Simulation summary

* WAs2 (space group P-6m2): PBEsol elastic stiffness constant C44 55.09 GPa, Poisson's ratio (Hill) 0.290, longitudinal wave velocity of the polycrystalline aggregate 4.490 km s⁻¹, transverse wave speed c_T in a polycrystalline solid 2.442 km s⁻¹, elastic Debye temperature θ_D 305.1 K
* InAgHf2 (space group P4/mmm): PET-OMat-S (machine-learned potential) elastic stiffness constant C44 65.99 GPa, Poisson's ratio (Hill) 0.329, longitudinal wave velocity of the polycrystalline aggregate 3.701 km s⁻¹, transverse wave speed c_T in a polycrystalline solid 1.870 km s⁻¹, elastic Debye temperature θ_D 227.8 K
* LiAg3I4 (space group I-42m): PET-OMAD-S (machine-learned potential) elastic stiffness constant C44 7.61 GPa, Poisson's ratio (Hill) 0.398, longitudinal wave velocity of the polycrystalline aggregate 2.419 km s⁻¹, transverse wave speed c_T in a polycrystalline solid 0.998 km s⁻¹, elastic Debye temperature θ_D 104.5 K
* IrLiK2Br6 (space group P-3m1): PBEsol elastic stiffness constant C44 0.44 GPa
* KAgPtF6 (space group P312): PET-MAD-S 1.6+D3(BJ) (machine-learned potential) elastic stiffness constant C44 12.34 GPa, Poisson's ratio (Hill) 0.392, longitudinal wave velocity of the polycrystalline aggregate 2.516 km s⁻¹, transverse wave speed c_T in a polycrystalline solid 1.061 km s⁻¹, elastic Debye temperature θ_D 137.8 K
* CaAuAl4Ge2 (space group R-3m): PET-OMat-S (machine-learned potential) elastic stiffness constant C44 30.71 GPa, Poisson's ratio (Hill) 0.312, longitudinal wave velocity of the polycrystalline aggregate 4.711 km s⁻¹, transverse wave speed c_T in a polycrystalline solid 2.462 km s⁻¹, elastic Debye temperature θ_D 298.9 K
* AlLi2BSe4 (space group I-4): PET-MAD-S 1.6 (machine-learned potential) elastic stiffness constant C44 35.97 GPa, Poisson's ratio (Hill) 0.270, longitudinal wave velocity of the polycrystalline aggregate 4.614 km s⁻¹, transverse wave speed c_T in a polycrystalline solid 2.588 km s⁻¹, elastic Debye temperature θ_D 312.7 K
* AlCuNiTi (space group F-43m): PBEsol elastic stiffness constant C44 108.6 GPa, Poisson's ratio (Hill) 0.318, longitudinal wave velocity of the polycrystalline aggregate 6.306 km s⁻¹, transverse wave speed c_T in a polycrystalline solid 3.261 km s⁻¹, elastic Debye temperature θ_D 465.0 K